According to HISS, the (100) surface of K2CdSnS4 (C2) (17.7 Å film) has an EA of 3.41 eV. At the r²SCAN+rVV10 level, Br substituting for I in a sheet of ThNI (12.5% Br) shows an EA of 3.06 eV. At the HSEsol level, the (10-10) face of trigonal Ga3Al2SbN3As3 (P31m, no. 157) (10.3 Å film) shows an EA of 3.91 eV. At the DFT-PBEsol level, the (001) face of orthorhombic LiCaAs (Pnma, no. 62) (11.8 Å film) shows an EA of 1.86 eV. At the HSEsol level, the (010) face of monoclinic CsAsH (C2/m, no. 12) (8.5 Å film) shows an EA of 2.32 eV. According to TASK, the (110) face of tetragonal Ti2RuNiSb2 (I-42d, no. 122) (10.6 Å film) has an EA of 3.57 eV. According to DFT-HSE06, the (010) face of orthorhombic Pb3Sn2SeTe4 (Imm2, no. 44) (12.6 Å film) has an EA of 3.36 eV. At the DFT-HSE06 level, the (010) face of orthorhombic Ga3NP2 (Imm2, no. 44) (10.9 Å film) shows an EA of 4.52 eV. At the HSEsol+SOC level, the (010) face of monoclinic LuYO4 (Cm, no. 8) (9.1 Å film) shows an EA of 1.13 eV. According to DFT-PBEsol, the (010) face of monoclinic LaSeO3F (P21/m, no. 11) (14.7 Å film) (remark: doubtful: the cells may differ in a second way, such as a distortion that only some of them made, so their differences needn't come from the stated change) has an EA of 2.61 eV. At the DFT-HSE06 level, the (101) face of tetragonal Tl2PtCl4Br2 (I4/mmm, no. 139) (17.1 Å film) shows an EA of 4.77 eV. According to DFT-r2SCAN, the (11-20) surface of CaMgCu2P2 (P-3m1) (3.9 Å film) has an EA of 3.46 eV. According to mBEEF, the (010) face of monoclinic wolframite ScNbO4 (11.3 Å film) has an EA of 3.37 eV. According to HSEsol, the (010) face of monoclinic CuGe2P3 (Cc, no. 9) (17.0 Å film) has an EA of 4.81 eV. At the DFT-HSE06 level, the (100) face of orthorhombic Na2PdSe2 (Cmc21, no. 36) (3.7 Å film) shows an EA of 2.52 eV. At the rVV10 level, a two-dimensional (2D) nanosheet of monoclinic ordered Hf0.5Zr0.5SSe (C2/m, no. 12) (5 layers) shows an EA of 5.33 eV. At the DFT-HSE06 level, a neutral vacant selenium site (site 3 of 3) in a sheet of ordered In0.75Ga0.25Se0.75S0.25 (32-atom cell) (remark: doubtful) shows an EA of 4.21 eV. According to DFT-r2SCAN, the (100) surface of Mg2Cd3Te5 (Imm2) (6.9 Å film) has an EA of 3.37 eV. According to r²SCAN+rVV10, the (100) surface of LaZnPO (P4/nmm) (10.0 Å film) has an EA of 2.83 eV. According to DFT-r2SCAN, the (100) face of tetragonal SrCu2SiS4 (I-42m, no. 121) (6.1 Å film) has an EA of 3.32 eV. At the r²SCAN+D3(BJ) level, a two-dimensional (2D) nanosheet of monoclinic InSbS3 (C2/m, no. 12) (2 layers) shows an EA of 4.57 eV. At the optB86b-vdW level, the (001) face of monoclinic YS2 (P21/c, no. 14) (15.4 Å film) shows an EA of 4.14 eV. According to DFT-PBEsol, the (11-20) surface of Al2B2P3Sb (R3m) (9.1 Å film) has an EA of 4.72 eV. At the PBEsol+D3 level, the (110) face of cubic Ba2AuSb (Fm-3m, no. 225) (14.3 Å film) shows an EA of 2.70 eV.